Q: What does TASK give for interstitial C near the interface between nitrided SiO₂ and the (112̄0) face of 4H-SiC (0.1 Å deep in amorphous SiO₂ measured from interface 2, +2 state with 1 H, 1 N and 1 Si neighbours, -2 state with 1 O and 2 Si neighbours) (remark: one site in one model; one charge is only metastable; includes a wider rearrangement of the stack; its rebonding leaves an atom further out short of a bond; the defect moves or rebonds away from this site; not converged with the cell's size; the same calculation in HSE06 missed its lab check)?
A: The 0/-2 CTL referenced to the 4H-SiC VBM is 3.14 eV.